{"compound": "amorphous In-Zn oxide (In:Zn = 1:5)", "system": "Zn atom (bonded to 4 O; 3.83 Å from the defect) at an O vacancy (charge 0; the missing O was bonded to 4 Zn; nearest metals Zn at 1.6 Å, Zn at 1.8 Å, Zn at 1.8 Å, Zn at 2.2 Å and Zn at 2.7 Å)", "method": "r²SCAN", "remark": "such values missed their lab check; a learned potential made the glass; it may ionize in a larger cell", "⁶⁷Zn NQCC (C_Q) [MHz]": 16.1, "ηQ": 0.49}
{"compound": "3C-SiC", "space_group": "F-43m", "system": "Pt on Si's site, 3C polytype, charge 0, spin 1, about Cs symmetry, nucleus: Pt with 4 C at 2.04 to 2.05 Å, part of the defect and with the most spin", "method": "DD-PBE0 on HSE06 geometries", "remark": "the ground state is unsure", "integrated spin magnetization in the atom's Voronoi volume [electrons]": 0.563}
{"compound": "O vacancy trapping two H in amorphous InGaZnO4 prepared by cooling at 3 K/ps", "method": "HSE06 (relaxed in HSE06)", "remark": "a learned potential made the glass; not checked against measurements; in r2SCAN it would probably ionise first at some sites", "scatter across sites (one standard deviation) of the lowest single-hop barrier to association of two cation-bound H atoms into H2 in charge state 0 [eV]": 0.29}
{"compound": "single W adatom on Ta(110) with Pb in a quarter of its top layer", "method": "r2SCAN+rVV10", "remark": "the adatom is metastable, as it's lower once it enters or rearranges the surface; the added element's arrangement is assumed", "ΔEex (exchange with a surface atom) [eV]": -0.249}